Computed values

## Ga3Te4Cl [P21/m]
r2SCAN+rVV10 results
DOS effective mass of electrons m$_{de}$: 0.22 m0
minimum directional electron effective mass: 0.12 m0
effective electron mass m$_{n}$* in the direction of largest mass: 1.05 m0
energy separation to the next conduction band at the CBM: 0.38 eV
density of states effective mass of holes m$_{dh}$: 1.58 m0
hole effective mass in the lightest direction: 0.22 m0

## Sb$_{2}$AsO$_{8}$P [Pm]
r2SCAN results
r2SCAN high-frequency relative permittivity: 3.57

## CrP2 [Cmc21]
PBEsol, harmonic results
lowest Γ-point optical phonon frequency (PBEsol, negative if imaginary): 241 cm^-1
PBEsol maximum zone-center phonon frequency without the nonanalytic term: 539 cm^-1
lowest phonon frequency at cell-doubling q-points (PBEsol, negative if imaginary): 142 cm^-1
GGA-PBEsol frequency of the leading phonon instability (negative, 0 if absent): 0 cm^-1
maximum phonon frequency (PBEsol): 549 cm^-1
⟨ω$_{ph}$⟩ from PBEsol: 329 cm^-1

## AgCsI$_{2}$ [I$\bar{4}$m2], temperature: 300
PET-OMAD, anharmonic (SCPH) (on a structure that the potential relaxed and DFT didn't) results
lowest static phonon frequency in the supercell at room temperature (SCPH, machine-learned potential): 15 cm^-1
static-limit frequency of the lowest-lying mode that doubles the unit cell, from SCPH at room temperature with a machine-learned force field: 21 cm^-1
static ω(Γ) of the lowest optical mode, if IR-active, at room temperature (SCPH, MLIP): 35 cm^-1
degree of anharmonicity σ at room temperature from SCPH with a machine-learning potential: 0.44
SCPH phonon free energy at room temperature using a machine learning interatomic potential: -103.7 meV atom⁻¹
lowest temperature of dynamical stability from SCPH with an MLIP: 0.0 K